Simulation summary

rev-vdW-DF2 gives ZnHg2CdTe4 [Pmm2, orthorhombic] (ε_[001] = -1.2%, uniaxial) an energy relative to the unstrained cell of 0.469 meV/atom and a uniaxial stress, positive in tension of -0.247 GPa.
SevenNet-0 (machine-learned potential) gives SnSiO4 [Cmmm, orthorhombic] ((001)-plane biaxial strain: +2%) an energy relative to the unstrained cell of 9.563 meV/atom and a mean in-plane stress, positive in tension of 7.259 GPa.
DFT (PBEsol) predicts that Na6S5O [P31m, trigonal] ((0001)-plane biaxial strain: -1.5%) has an energy relative to the unstrained cell of 2.145 meV/atom and a mean in-plane stress, positive in tension of -1.048 GPa.
DFT (PBE) gives rock-salt SrS [Fm-3m] (+2.4% biaxial strain in the (110) plane) an energy relative to the unstrained cell of 9.226 meV/atom and a mean in-plane stress, positive in tension of 2.223 GPa.
DFT (PBEsol) predicts that cubic cesium lead bromide (strained +1.8% in shear between [110] and [001]) has an energy relative to the unstrained cell of 0.166 meV/atom and a shear stress of 0.073 GPa.
DFT-LDA predicts that Sn3Si5 [R3m] (+2.4% biaxial strain in the (0001) plane) (remark: doubtful) has an energy relative to the unstrained cell of 13.11 meV/atom.
PET-OMat-S (machine-learned potential) predicts that NbVO4 [Cmmm, orthorhombic] ((001)-plane biaxial strain: -0.5%) has an energy relative to the unstrained cell of 0.509 meV/atom and a mean in-plane stress, positive in tension of -1.412 GPa.
PET-OMAD-S (machine-learned potential) predicts that WTiN [Cm, monoclinic] ((001)-plane biaxial strain: -0.75%) has an energy relative to the unstrained cell of 1.408 meV/atom and a mean in-plane stress, positive in tension of -2.623 GPa.
MACE-MPA-0 (machine-learned potential) predicts that AlInO3 [R3c, rhombohedral] ((0001)-plane biaxial strain: +1%) has an energy relative to the unstrained cell of 2.720 meV/atom and a mean in-plane stress, positive in tension of 4.125 GPa.
DFT (PBEsol) gives Pd3Cu [Cmmm] (+1.6% biaxial strain in the (001) plane, other dimensions held) (remark: doubtful) an energy relative to the unstrained cell of 9.125 meV/atom.
MACE-MPA-0 (machine-learned potential) predicts that Al4GaYN6 [Cm, monoclinic] ((100)-plane biaxial strain: +3%) has an energy relative to the unstrained cell of 18.35 meV/atom and a mean in-plane stress, positive in tension of 7.822 GPa.
PET-OMat-S (machine-learned potential) gives Cs2Zn2Cl3Br3 [P-6m2] (+1.2% biaxial strain in the (10-10) plane) an energy relative to the unstrained cell of 0.895 meV/atom and a mean in-plane stress, positive in tension of 0.362 GPa.